Calculated properties

- BiTi$_{2}$O$_{5}$ in C2/m, No. 12: r²SCAN+U+rVV10 V/N 13.2 A^3/atom
- Mg$_{3}$RuO$_{5}$ in Cm, No. 8: r2SCAN ΔE$_{f}$ -2.34 eV per atom
- KAuO2 in P21/c: r2SCAN modulus of rigidity (G) 24 GPa, Young's modulus of elasticity 64 GPa
- Ba$_{2}$ThZr$_{4}$N$_{8}$ in I4mm, No. 107: r2SCAN V/N 16.2 A^3/atom